| formula | space group | case | method | remark | result |
|---|---|---|---|---|---|
| polar orthorhombic (Pca21) ZrO2 with Ce on 6.25% of the cation sites | - | (001) film at +1% biaxial strain, one quasi-random Zr30Ce2O64 cell, single domain, axis 1 the long one and 3 along the polarization as counted from fluorite | r²SCAN+rVV10 | not checked against measurements | effective piezoelectric coefficient d33,f of a clamped film along the film normal -5.94 pm/V |
| Ti-doped In₂O₃ (Ia-3, 6.25% of In sites substituted, 1.9×10²¹ cm⁻³) | - | neutral dopant in a periodic supercell, site coordinated by 6 O, undoped r2SCAN lattice parameters, site symmetry 2, without SOC | HSE06 on r²SCAN geometries | not checked against measurements; another form is close in energy, and other methods may prefer it | Fermi level relative to the conduction band minimum of the undoped host at the same electron concentration with a jellium background 1.774 eV |
| aqueous cleavage of the Sn-O bond of Sn(OH)3-OSn(OH)2CH3 (a cluster model of a tin-oxo resist) by HF with H3O⁺ | - | via initial addition of the incoming ligand to the metal, 1 M etchant as a preformed complex, 3 added explicit waters | PBE0-D3(BJ)/SMD//B3LYP-D4 | this method missed its lab check; the change with temperature is unreliable; the metal has fewer neighbors than in many solids, so may react far more easily than its film; the metal may hold too few waters; ωB97M-V's barriers on metals are below measured ones; forms with a further bridge, which can be much lower, were left out | log₁₀(k_TST/s⁻¹) per bond (80 °C, [preassociated etchant] = 1 M) 6.6 |
| monoclinic HfO₂(010) slab contacted on both sides by TiN(001), with a surplus of 7.5 O atoms nm⁻² | - | Ti atom (bonded to 3 O at 1.99 to 2.10 Å and 3 N at 2.10 to 2.21 Å; 4.0 Å from the defect's centre; 0.4 Å outside the electrode's outer plane) at Al on N's site (in the electrode's outer plane) in a stack | PBEsol ΔSCF on r²SCAN geometries | atoms' shifts narrowly missed their lab check; one small model of the interface; includes a wider rearrangement of the stack; atoms move off their sites | ΔE_B(Ti 2p) relative to the same atom in the defect-free system 0.14 eV; initial-state part of the defect-induced Ti 2p BE shift (same atom, with vs. without the defect) 0.29 eV; final-state (screening) contribution to the Ti 2p binding energy shift relative to the same atom in the defect-free structure -0.15 eV |
| KB6 | Pm-3m | r2SCAN structure | HSE06 + Boltzmann transport with a constant mean free path | the same calculation in r2SCAN missed its lab check | ordinary Hall coefficient for ω_cτ ≪ 1 at 295 K (R_H < 0 for electrons) 3.41 ×10⁻¹⁰ m³/C |
| Ru3/Pt(111) | - | lowest-lying isomer found, unreacted with the support | RPBE | the same calculation in r2SCAN+rVV10 missed its lab check; its magnetic state differs between methods | energy per atom to break the cluster up completely into isolated adatoms on the surface 0.43 eV; ΔE for detaching one adatom to infinite separation on the surface 0.79 eV; formation energy per atom with respect to bulk metal 1.48 eV; binding energy per atom relative to free atoms (positive = bound) 4.50 eV |
| the reaction CH3CH(CH3)O* → CH3CHCH3* + O* on Al-terminated Al3Ti(110) | - | - | r²SCAN+rVV10//rev-vdW-DF2 | not checked against measurements | reaction energy with each species adsorbed separately -0.62 eV |
| cubic LiRhAl₂ | Fm3̄m | - | r²SCAN+SOC + Boltzmann transport | the same calculation in r2SCAN missed its lab check | λ_mfp at 295 K, from ρλ/ρ_e-ph 9.68 nm; current-weighted electron MFP at 295 K 10.5 nm |
| amorphous SiO₂ surface at a coverage of 4.1 OH per nm² | - | C atom (in C2H2; bonded to H and C, and to O of the surface) of reacted C2H2 (inserted into a surface Si-O bond), areal coverage of 0.69 per square nanometer | r²SCAN ΔSCF on r²SCAN+rVV10 geometries | not checked against measurements; one small patch, and a learned potential made the glass; the surface is metastable, as it has a lower form; other products may be lower | C 1s XPS chemical shift vs. C bonded to both H and C in the free C₂H₂ molecule 1.19 eV; initial-state part of the C 1s shift (relative to C bonded to H and C in gaseous C2H2) 2.78 eV; final-state (screening) part of the C 1s shift (relative to C bonded to H and C in gaseous C2H2) -1.59 eV |
| 4H-silicon carbide | - | interstitial N atom adjacent to an interstitial H atom, 4H polytype, charge +1, spin 1/2, about Cs symmetry, nucleus: Si with 1 N at 1.77 Å and 3 C at 1.82 to 1.88 Å, 1.77 Å from the atom with the most spin | DD-PBE0 on HSE06 geometries | - | net spin within the atom's Voronoi cell 0.006 electrons |
| monoclinic CuAl | C2/m | Al monovacancy, Wyckoff site of multiplicity 2 (2/m), cell setting with β = 125° | r2SCAN meta-GGA | - | ΔV_rel, 100-site supercell -6.4 Å3 |
| a-SiC:H with 42 at.% H (modeled as Si₄₀C₄₄H₆₀) | - | reaction Si-C + H2 → Si-H + H-C of one molecule with one Si-C bond, at one 1.97 Å bond picked for a low transition state, with the attacked Si bonded to 3 C and 1 Si, and the leaving C to 2 H and 2 Si at angles of 103°, 110° and 130° to the bond | r²SCAN+rVV10 | the glass is a bond-switching model; other bonds change too | ZPE correction to the barrier measured from the separated reactants (free gas and empty glass) 0.12 eV |
| hexagonal Al₃Ir | P6₃/mmc | randomly distributed Al_Ir substitutional defects, 6.2 defects per 100 lattice sites, i.e. 25% of the Ir sublattice, static lattice, directionally averaged | LDA + Kubo-Greenwood on PBEsol geometries | not checked against measurements; the perfect host distorts too; the lattice partly rebuilt itself on relaxing; a cell changed shape, which a film might not allow | ρ_0 125 μΩ cm; residual resistivity per unit defect concentration 20 μΩ cm per % of sites |
| eta-AuSn₄ | Ccce | r2SCAN-optimized geometry with lattice parameters c < a < b | r²SCAN + Boltzmann transport with a constant mean free path | not checked against measurements | three-axis average of the transverse orbital MR at a field-mean free path product of 100 T nm 5.1 %; three-axis average of the transverse orbital MR at a field-mean free path product of 1000 T nm 92 %; longitudinal Lorentz-force magnetoresistance Δρ/ρ_0 (three-axis mean, B × mean free path = 100 T nm) 2.3 %; longitudinal Lorentz-force magnetoresistance Δρ/ρ_0 (three-axis mean, B × mean free path = 1000 T nm) 31 % |
| Zr(NEtMe)4 adsorbed on bare cubic TaN(100), distorted | - | 0.65 intact molecules per nm² | r²SCAN+rVV10 | the thin slab distorts; the surface is metastable, as it has a lower form | surface deformation energy 1.01 eV; molecular deformation energy on adsorption 2.52 eV; interaction energy of the deformed adsorbate and surface -7.42 eV; nonlocal correlation contribution to the adsorption energy (dispersion) -1.56 eV |
| P substituting for Al at the Σ5 (310)[001] symmetric tilt grain boundary in CsCl-type NiAl | - | 3.86 solute atoms per nm² | r2SCAN meta-GGA | the solute changed the boundary's structure | minimum P-Ni distance 2.22 Å; minimum P-Al distance 2.39 Å; Q_Bader of solute P -0.89 e; GB expansion along the plane normal, referenced to the clean GB -0.15 Å |